Calculated properties

1.52 µm of (GeSi)(Si), doped to 2e15 cm⁻³ by PBE bands matched to HSE06, with golden-rule ionisation and PBE phonon scattering in an energy-diffusion equation => field at which the hole impact ionization coefficient reaches 10⁴ cm⁻¹ 0.329 MV/cm